Relaxed structures from a DFT study of Ir on Pt's site at the 1/2⟨110⟩ 60° dislocation in Pt (Fm-3m)

They can include metastable forms and reference structures, such as a clean host or a free molecule. Learned potentials proposed many of the starting structures, and made any amorphous part.

The defect in the dipole's cell (IrPt629), relaxed in PBEsol with the first 420 atoms held:
630
Lattice="42.2779 0 -0.6929 1.1936 27.1104 0.6847 0 0 8.3149" pbc="T T T"
Pt 19.886 1.14 -0.294
Pt 26.504 3.087 -0.287
Pt 40.86 10.074 -0.264
Pt 42.398 12.442 -0.335
Pt 14.929 1.365 -0.198
Pt 28.166 5.28 -0.194
Pt 23.306 5.441 -0.23
Pt 25.012 7.633 -0.173
Pt 39.349 7.726 -0.17
Pt 31.406 2.979 -0.138
Pt 41.211 3.319 -0.053
Pt 33.006 5.25 -0.098
Pt 37.839 5.403 -0.083
Pt 29.799 7.508 -0.136
Pt 34.577 7.553 -0.115
Pt 39.685 1.034 0.012
Pt 36.293 3.096 -0.031
Pt 6.497 8.136 0.16
Pt 19.104 19.406 0.208
Pt 3.283 10.302 0.276
Pt 1.832 7.935 0.397
Pt 19.376 26.111 0.375
Pt 3.902 3.552 0.641
Pt 0.425 5.613 0.55
Pt 2.385 1.282 0.67
Pt 5.384 5.79 0.67
Pt 7.409 1.505 0.841
Pt 42.799 23.824 0.782
Pt 22.359 1.022 1.047
Pt 17.409 1.259 1.143
Pt 24.053 3.176 1.091
Pt 40.049 12.33 1.115
Pt 41.607 14.702 1.062
Pt 12.444 1.446 1.191
Pt 28.954 3.017 1.151
Pt 19.124 3.394 1.151
Pt 9.064 3.68 1.159
Pt 30.59 5.237 1.244
Pt 25.738 5.352 1.16
Pt 20.866 5.542 1.173
Pt 15.929 5.752 1.247
Pt 27.405 7.556 1.227
Pt 22.625 7.728 1.214
Pt 41.734 7.829 1.162
Pt 38.498 9.97 1.181
Pt 33.849 3.011 1.324
Pt 14.135 3.605 1.255
Pt 35.419 5.313 1.308
Pt 40.266 5.507 1.277
Pt 10.762 5.854 1.346
Pt 32.19 7.507 1.269
Pt 36.963 7.631 1.253
Pt 17.899 7.949 1.26
Pt 13.284 8.148 1.343
Pt 19.616 10.17 1.302
Pt 37.2 0.908 1.405
Pt 42.171 1.156 1.377
Pt 38.747 3.204 1.353
Pt 8.763 8.133 1.436
Pt 14.958 10.408 1.369
Pt 21.236 12.392 1.36
Pt 16.558 12.638 1.411
Pt 2.049 26.11 1.411
Pt 7.009 26.345 1.436
Pt 10.299 10.499 1.458
Pt 11.866 12.784 1.473
Pt 18.149 14.861 1.467
Pt 13.451 15.044 1.499
Pt 8.742 15.061 1.545
Pt 15.062 17.283 1.539
Pt 10.327 17.362 1.539
Pt 7.154 19.589 1.536
Pt 3.893 21.74 1.505
Pt 8.726 21.892 1.52
Pt 5.439 24.047 1.453
Pt 5.625 10.413 1.583
Pt 7.17 12.741 1.56
Pt 4.032 14.919 1.631
Pt 5.595 17.263 1.58
Pt 2.381 19.417 1.591
Pt 16.719 19.502 1.596
Pt 11.931 19.631 1.558
Pt 13.566 21.857 1.617
Pt 10.327 24.161 1.561
Pt 4.186 8.041 1.68
Pt 0.937 10.184 1.742
Pt 2.468 12.557 1.679
Pt 0.869 17.07 1.684
Pt 18.426 21.693 1.653
Pt 20.14 23.853 1.695
Pt 15.229 24.049 1.711
Pt 21.849 25.993 1.715
Pt 11.971 26.372 1.709
Pt 16.908 26.219 1.792
Pt 2.878 5.714 1.933
Pt 1.406 3.435 2.005
Pt 4.893 1.414 2.082
Pt 41.839 25.987 2.124
Pt 6.46 3.672 2.175
Pt 42.273 19.314 2.337
Pt 42.398 12.442 2.437
Pt 19.886 1.14 2.478
Pt 9.943 1.492 2.474
Pt 26.504 3.087 2.484
Pt 21.594 3.28 2.498
Pt 23.306 5.441 2.541
Pt 40.859 10.074 2.507
Pt 14.929 1.365 2.573
Pt 31.406 2.979 2.634
Pt 16.637 3.508 2.587
Pt 28.166 5.28 2.577
Pt 18.411 5.65 2.59
Pt 8.079 5.824 2.644
Pt 29.799 7.508 2.636
Pt 25.012 7.633 2.599
Pt 39.349 7.726 2.602
Pt 20.252 7.835 2.617
Pt 36.293 3.096 2.741
Pt 41.211 3.319 2.719
Pt 11.615 3.668 2.662
Pt 33.006 5.25 2.674
Pt 37.839 5.403 2.688
Pt 13.394 5.828 2.683
Pt 34.577 7.553 2.657
Pt 15.576 8.061 2.684
Pt 21.955 10.049 2.667
Pt 17.285 10.295 2.717
Pt 39.685 1.034 2.783
Pt 11.017 8.177 2.773
Pt 12.629 10.482 2.798
Pt 18.898 12.518 2.77
Pt 14.214 12.732 2.826
Pt 2.986 23.939 2.84
Pt 4.534 26.236 2.789
Pt 6.497 8.136 2.932
Pt 7.97 10.47 2.898
Pt 9.519 12.784 2.899
Pt 15.803 14.967 2.87
Pt 11.096 15.078 2.904
Pt 17.423 17.193 2.923
Pt 7.96 17.331 2.938
Pt 12.695 17.344 2.923
Pt 4.767 19.512 2.939
Pt 9.541 19.634 2.925
Pt 1.466 21.637 2.916
Pt 6.312 21.83 2.886
Pt 11.142 21.902 2.95
Pt 7.883 24.131 2.87
Pt 9.486 26.403 2.935
Pt 3.283 10.302 3.048
Pt 4.817 12.664 3.001
Pt 6.387 15.004 2.968
Pt 3.231 17.173 3.01
Pt 19.104 19.406 2.98
Pt 14.325 19.58 2.967
Pt 15.994 21.783 3.035
Pt 12.779 24.121 3.044
Pt 1.679 14.814 3.077
Pt 17.681 23.958 3.103
Pt 19.376 26.111 3.147
Pt 1.832 7.935 3.169
Pt 14.443 26.308 3.173
Pt 0.425 5.613 3.322
Pt 2.385 1.282 3.441
Pt 3.902 3.552 3.412
Pt 5.385 5.79 3.442
Pt 7.409 1.505 3.613
Pt 42.799 23.824 3.553
Pt 22.359 1.022 3.818
Pt 41.607 14.702 3.833
Pt 17.409 1.259 3.915
Pt 28.954 3.017 3.923
Pt 24.053 3.176 3.863
Pt 19.124 3.394 3.923
Pt 9.064 3.68 3.931
Pt 25.738 5.352 3.931
Pt 20.866 5.543 3.944
Pt 41.734 7.829 3.933
Pt 40.049 12.33 3.886
Pt 12.444 1.446 3.963
Pt 14.135 3.605 4.027
Pt 30.59 5.237 4.016
Pt 40.266 5.507 4.048
Pt 15.929 5.752 4.018
Pt 32.19 7.507 4.04
Pt 27.405 7.556 3.998
Pt 36.963 7.631 4.025
Pt 22.625 7.728 3.986
Pt 17.9 7.949 4.032
Pt 38.498 9.97 3.953
Pt 42.171 1.156 4.149
Pt 33.849 3.011 4.096
Pt 38.747 3.204 4.125
Pt 35.419 5.313 4.079
Pt 10.763 5.854 4.118
Pt 13.284 8.148 4.114
Pt 19.616 10.17 4.074
Pt 14.958 10.408 4.14
Pt 21.236 12.392 4.132
Pt 37.2 0.908 4.177
Pt 8.763 8.133 4.208
Pt 10.299 10.499 4.23
Pt 16.558 12.638 4.183
Pt 11.866 12.784 4.245
Pt 18.149 14.861 4.239
Pt 5.439 24.047 4.225
Pt 2.049 26.11 4.182
Pt 7.009 26.345 4.208
Pt 7.17 12.741 4.331
Pt 13.451 15.044 4.271
Pt 8.742 15.061 4.316
Pt 15.062 17.283 4.311
Pt 10.327 17.362 4.311
Pt 7.153 19.589 4.308
Pt 11.931 19.631 4.33
Pt 3.893 21.74 4.277
Pt 8.726 21.892 4.292
Pt 10.327 24.161 4.332
Pt 5.625 10.413 4.355
Pt 2.468 12.557 4.45
Pt 4.032 14.919 4.403
Pt 5.595 17.263 4.352
Pt 2.381 19.417 4.362
Pt 16.719 19.502 4.367
Pt 18.426 21.693 4.425
Pt 13.566 21.857 4.389
Pt 4.186 8.041 4.452
Pt 0.937 10.184 4.514
Pt 0.869 17.07 4.456
Pt 20.14 23.853 4.467
Pt 15.229 24.049 4.482
Pt 21.849 25.992 4.487
Pt 11.971 26.372 4.48
Pt 16.908 26.219 4.564
Pt 2.878 5.714 4.705
Pt 1.406 3.435 4.777
Pt 4.894 1.414 4.854
Pt 6.46 3.672 4.947
Pt 41.839 25.987 4.895
Pt 42.273 19.314 5.109
Pt 19.886 1.14 5.25
Pt 9.943 1.492 5.246
Pt 42.398 12.442 5.208
Pt 14.929 1.365 5.345
Pt 26.504 3.087 5.256
Pt 21.594 3.28 5.27
Pt 28.166 5.28 5.349
Pt 23.306 5.441 5.313
Pt 40.859 10.074 5.279
Pt 31.406 2.979 5.406
Pt 16.638 3.508 5.359
Pt 11.615 3.668 5.433
Pt 33.006 5.25 5.445
Pt 18.412 5.65 5.362
Pt 8.079 5.824 5.416
Pt 29.799 7.508 5.408
Pt 25.012 7.633 5.37
Pt 34.577 7.553 5.428
Pt 39.349 7.726 5.373
Pt 20.252 7.835 5.389
Pt 21.955 10.049 5.439
Pt 36.293 3.096 5.513
Pt 41.211 3.319 5.491
Pt 37.839 5.403 5.46
Pt 13.394 5.828 5.455
Pt 15.576 8.061 5.456
Pt 11.017 8.177 5.545
Pt 17.285 10.295 5.489
Pt 18.898 12.518 5.542
Pt 39.685 1.034 5.555
Pt 12.629 10.482 5.569
Pt 14.214 12.732 5.597
Pt 15.803 14.967 5.641
Pt 2.986 23.939 5.612
Pt 7.883 24.131 5.642
Pt 4.534 26.236 5.56
Pt 6.497 8.136 5.703
Pt 7.97 10.47 5.67
Pt 9.519 12.784 5.67
Pt 6.387 15.004 5.739
Pt 11.096 15.078 5.675
Pt 17.423 17.193 5.695
Pt 7.96 17.331 5.71
Pt 12.695 17.344 5.695
Pt 4.767 19.512 5.711
Pt 9.541 19.634 5.697
Pt 14.325 19.58 5.739
Pt 1.465 21.637 5.688
Pt 6.312 21.83 5.658
Pt 11.142 21.902 5.722
Pt 9.486 26.403 5.706
Pt 3.283 10.302 5.819
Pt 4.817 12.664 5.772
Pt 1.679 14.814 5.848
Pt 3.231 17.173 5.782
Pt 19.104 19.406 5.751
Pt 15.994 21.783 5.807
Pt 12.779 24.121 5.815
Pt 1.832 7.935 5.94
Pt 17.68 23.958 5.875
Pt 19.376 26.111 5.919
Pt 14.443 26.308 5.944
Pt 0.425 5.613 6.093
Pt 2.385 1.282 6.213
Pt 3.902 3.552 6.184
Pt 5.385 5.79 6.213
Pt 42.799 23.824 6.325
Pt 7.409 1.505 6.384
Pt 22.359 1.022 6.59
Pt 24.053 3.176 6.634
Pt 41.607 14.702 6.605
Pt 17.409 1.259 6.687
Pt 12.444 1.446 6.735
Pt 28.954 3.017 6.695
Pt 19.124 3.394 6.695
Pt 9.064 3.68 6.702
Pt 25.738 5.352 6.703
Pt 20.866 5.543 6.716
Pt 41.734 7.829 6.705
Pt 38.498 9.97 6.725
Pt 40.049 12.33 6.658
Pt 14.135 3.605 6.798
Pt 30.59 5.237 6.788
Pt 40.266 5.507 6.82
Pt 15.929 5.752 6.79
Pt 32.19 7.507 6.812
Pt 27.405 7.556 6.77
Pt 36.963 7.631 6.797
Pt 22.625 7.728 6.758
Pt 17.9 7.949 6.803
Pt 19.616 10.17 6.846
Pt 37.2 0.908 6.948
Pt 42.171 1.156 6.921
Pt 33.849 3.011 6.867
Pt 38.747 3.204 6.897
Pt 35.419 5.313 6.851
Pt 10.762 5.854 6.889
Pt 13.284 8.148 6.886
Pt 14.958 10.408 6.912
Pt 21.236 12.392 6.904
Pt 8.763 8.133 6.98
Pt 10.299 10.499 7.002
Pt 16.558 12.638 6.954
Pt 11.866 12.784 7.017
Pt 18.149 14.861 7.011
Pt 13.451 15.044 7.042
Pt 3.893 21.74 7.048
Pt 5.439 24.047 6.996
Pt 2.049 26.11 6.954
Pt 7.009 26.345 6.979
Pt 5.625 10.413 7.126
Pt 7.17 12.741 7.103
Pt 8.742 15.061 7.088
Pt 5.595 17.263 7.123
Pt 15.062 17.283 7.083
Pt 10.327 17.362 7.083
Pt 2.381 19.417 7.134
Pt 16.719 19.502 7.139
Pt 7.153 19.589 7.08
Pt 11.931 19.631 7.101
Pt 8.726 21.892 7.063
Pt 10.327 24.161 7.104
Pt 4.186 8.041 7.224
Pt 2.468 12.557 7.222
Pt 4.032 14.919 7.174
Pt 0.869 17.07 7.227
Pt 18.426 21.693 7.196
Pt 13.566 21.857 7.16
Pt 20.14 23.853 7.239
Pt 0.937 10.184 7.286
Pt 15.229 24.049 7.254
Pt 21.849 25.992 7.259
Pt 16.908 26.219 7.336
Pt 11.971 26.372 7.252
Pt 1.406 3.435 7.549
Pt 2.878 5.714 7.477
Pt 4.893 1.414 7.625
Pt 6.46 3.672 7.718
Pt 41.839 25.987 7.667
Pt 42.273 19.314 7.88
Pt 9.943 1.492 8.018
Pt 21.594 3.28 8.042
Pt 16.637 3.508 8.131
Pt 18.411 5.65 8.134
Pt 11.615 3.668 8.205
Pt 8.079 5.824 8.187
Pt 13.393 5.828 8.227
Pt 20.252 7.835 8.16
Pt 15.576 8.061 8.227
Pt 21.955 10.049 8.211
Pt 11.017 8.177 8.317
Pt 17.285 10.295 8.261
Pt 12.629 10.482 8.341
Pt 18.898 12.518 8.314
Pt 4.533 26.236 8.332
Pt 7.97 10.47 8.442
Pt 14.214 12.732 8.369
Pt 9.519 12.784 8.442
Pt 15.803 14.967 8.413
Pt 11.096 15.078 8.447
Pt 6.312 21.83 8.429
Pt 2.986 23.939 8.384
Pt 7.883 24.131 8.414
Pt 4.817 12.664 8.544
Pt 6.387 15.004 8.511
Pt 17.423 17.193 8.467
Pt 7.96 17.331 8.482
Pt 12.695 17.344 8.467
Pt 4.767 19.512 8.483
Pt 9.541 19.634 8.468
Pt 14.325 19.58 8.511
Pt 1.465 21.637 8.46
Pt 11.142 21.902 8.493
Pt 9.485 26.403 8.478
Pt 1.679 14.814 8.62
Pt 3.231 17.173 8.554
Pt 15.994 21.783 8.578
Pt 17.68 23.958 8.647
Pt 12.779 24.121 8.587
Pt 14.443 26.308 8.716
Pt 24.827 0.916 -0.371
Pt 29.762 0.763 -0.287
Pt 39.26 14.588 -0.26
Pt 36.134 9.88 -0.16
Pt 37.696 12.225 -0.212
Pt 31.402 9.779 -0.118
Pt 26.667 9.855 -0.118
Pt 28.278 12.099 -0.079
Pt 32.986 12.082 -0.123
Pt 29.864 14.361 -0.054
Pt 34.56 14.402 -0.141
Pt 34.721 0.797 -0.015
Pt 23.579 12.272 -0.046
Pt 25.173 14.498 0.008
Pt 31.437 16.65 -0.047
Pt 32.953 19.016 -0.033
Pt 20.491 14.74 0.06
Pt 26.771 16.734 0.052
Pt 22.113 16.962 0.118
Pt 28.453 18.999 0.061
Pt 23.829 19.184 0.161
Pt 25.794 21.385 0.173
Pt 20.865 21.591 0.249
Pt 27.595 23.534 0.164
Pt 29.294 25.684 0.229
Pt 32.656 23.442 0.255
Pt 22.61 23.74 0.27
Pt 24.326 25.877 0.277
Pt 34.316 25.633 0.577
Pt 36.35 21.351 0.752
Pt 37.83 23.593 0.778
Pt 39.346 25.863 0.751
Pt 41.306 21.532 0.87
Pt 27.293 0.827 1.021
Pt 39.899 19.209 1.018
Pt 38.446 16.843 1.14
Pt 35.341 12.138 1.224
Pt 36.911 14.48 1.189
Pt 32.244 0.735 1.256
Pt 29.034 9.795 1.27
Pt 33.769 9.81 1.254
Pt 24.306 9.942 1.27
Pt 30.633 12.064 1.288
Pt 25.926 12.169 1.324
Pt 32.21 14.363 1.29
Pt 33.762 16.674 1.289
Pt 35.226 19.006 1.254
Pt 27.515 14.405 1.366
Pt 22.83 14.614 1.421
Pt 29.097 16.653 1.393
Pt 30.712 18.947 1.394
Pt 24.443 16.839 1.474
Pt 19.773 17.083 1.525
Pt 26.156 19.075 1.506
Pt 28.324 21.308 1.507
Pt 30.119 23.449 1.52
Pt 21.474 19.297 1.575
Pt 33.664 21.314 1.553
Pt 23.317 21.484 1.602
Pt 25.095 23.629 1.605
Pt 26.807 25.772 1.618
Pt 31.786 25.637 1.713
Pt 35.272 23.47 2.015
Pt 36.836 25.729 2.109
Pt 40.325 23.71 2.186
Pt 38.855 21.431 2.257
Pt 24.827 0.917 2.401
Pt 40.792 16.96 2.447
Pt 29.763 0.763 2.484
Pt 39.26 14.587 2.511
Pt 37.547 19.103 2.502
Pt 36.134 9.879 2.612
Pt 32.987 12.079 2.648
Pt 37.696 12.224 2.56
Pt 34.557 14.401 2.63
Pt 36.104 16.733 2.604
Pt 31.402 9.779 2.654
Pt 26.667 9.853 2.654
Pt 28.278 12.093 2.694
Pt 23.578 12.272 2.726
Pt 29.864 14.353 2.718
Pt 31.429 16.64 2.731
Pt 34.721 0.797 2.756
Pt 25.17 14.498 2.781
Pt 20.491 14.74 2.832
Pt 26.769 16.729 2.822
Pt 28.45 18.988 2.843
Pt 32.956 19.007 2.752
Pt 30.974 21.266 2.83
Pt 22.113 16.961 2.889
Pt 23.823 19.183 2.932
Pt 25.794 21.382 2.944
Pt 27.6 23.533 2.934
Pt 20.864 21.591 3.021
Pt 32.665 23.448 3.027
Pt 22.61 23.74 3.041
Pt 29.294 25.688 3
Pt 24.326 25.877 3.049
Pt 34.318 25.633 3.348
Pt 36.355 21.35 3.523
Pt 39.346 25.863 3.523
Pt 41.307 21.532 3.641
Pt 37.831 23.593 3.55
Pt 27.293 0.828 3.794
Pt 39.899 19.209 3.791
Pt 38.445 16.843 3.911
Pt 32.245 0.735 4.028
Pt 29.034 9.794 4.042
Pt 33.769 9.81 4.027
Pt 24.306 9.942 4.042
Pt 35.341 12.138 3.995
Pt 36.911 14.48 3.959
Pt 35.225 19.007 4.026
Pt 30.632 12.063 4.061
Pt 25.926 12.169 4.096
Pt 27.515 14.405 4.137
Pt 32.209 14.361 4.065
Pt 33.761 16.675 4.061
Pt 22.831 14.614 4.194
Pt 29.097 16.654 4.162
Pt 24.443 16.84 4.245
Pt 30.708 18.952 4.201
Pt 19.773 17.083 4.297
Pt 26.156 19.075 4.276
Pt 21.474 19.297 4.348
Pt 28.328 21.31 4.274
Pt 33.67 21.313 4.322
Pt 30.12 23.448 4.297
Pt 23.318 21.484 4.374
Pt 25.096 23.629 4.375
Pt 26.807 25.772 4.388
Pt 31.786 25.638 4.484
Pt 35.272 23.47 4.787
Pt 36.836 25.73 4.881
Pt 38.856 21.431 5.029
Pt 40.326 23.71 4.958
Pt 24.827 0.916 5.172
Pt 40.792 16.96 5.219
Pt 29.763 0.763 5.256
Pt 37.696 12.225 5.331
Pt 39.26 14.588 5.283
Pt 37.542 19.104 5.273
Pt 31.402 9.779 5.425
Pt 26.667 9.855 5.426
Pt 36.134 9.88 5.384
Pt 32.986 12.081 5.418
Pt 34.56 14.402 5.4
Pt 36.107 16.732 5.374
Pt 34.721 0.797 5.528
Pt 28.278 12.098 5.467
Pt 23.579 12.273 5.498
Pt 29.863 14.359 5.491
Pt 31.434 16.646 5.508
Pt 32.951 19.016 5.539
Pt 25.173 14.499 5.553
Pt 20.491 14.74 5.604
Pt 26.772 16.735 5.593
Pt 28.451 19.004 5.626
Pt 30.966 21.24 5.622
Pt 22.113 16.962 5.661
Pt 23.829 19.184 5.702
Pt 25.796 21.385 5.715
Pt 27.597 23.535 5.703
Pt 20.865 21.591 5.792
Pt 32.659 23.444 5.795
Pt 22.61 23.739 5.813
Pt 29.293 25.685 5.77
Pt 24.326 25.877 5.82
Pt 34.317 25.633 6.119
Pt 36.354 21.354 6.295
Pt 37.832 23.595 6.321
Pt 39.347 25.863 6.295
Pt 41.306 21.532 6.413
Pt 27.294 0.826 6.565
Pt 39.897 19.21 6.562
Pt 36.912 14.48 6.731
Pt 38.446 16.844 6.683
Pt 32.245 0.735 6.8
Pt 29.034 9.796 6.814
Pt 33.768 9.811 6.798
Pt 24.305 9.941 6.814
Pt 30.632 12.063 6.832
Pt 35.341 12.139 6.767
Pt 32.212 14.357 6.835
Pt 33.769 16.671 6.831
Pt 35.232 19.008 6.794
Pt 25.927 12.172 6.867
Pt 27.522 14.421 6.91
Pt 29.107 16.682 6.936
Pt 22.831 14.615 6.965
Pt 24.443 16.84 7.017
Ir 30.706 18.919 6.953
Pt 26.149 19.076 7.049
Pt 28.318 21.321 7.049
Pt 19.773 17.083 7.068
Pt 21.476 19.297 7.119
Pt 33.671 21.323 7.096
Pt 23.318 21.483 7.145
Pt 30.119 23.459 7.067
Pt 25.094 23.63 7.147
Pt 26.807 25.772 7.16
Pt 31.789 25.638 7.257
Pt 35.272 23.473 7.56
Pt 40.326 23.71 7.73
Pt 36.836 25.73 7.652
Pt 38.854 21.431 7.801
Pt 40.792 16.96 7.99
Pt 37.542 19.103 8.047
Pt 36.107 16.732 8.148
Pt 30.949 21.238 8.35
